- Ta2Ir2Au in P4/mbm: PBEsol density of states within about 0.4 eV of the Fermi level 0.597 states/eV per atom, shear modulus (Hill average) 70.93 GPa, Young's modulus (Hill average) 194.4 GPa, elastic constant C11 296.0 GPa, elastic constant C12 230.4 GPa, elastic constant C13 200.8 GPa
- CaAg2Zn2 in I4/mmm: LDA density of states within about 0.4 eV of the Fermi level 0.435 states/eV per atom